Sb3Cl14Br (space group I4/m) by HSE06 hybrid DFT => formation energy -0.6 eV/atom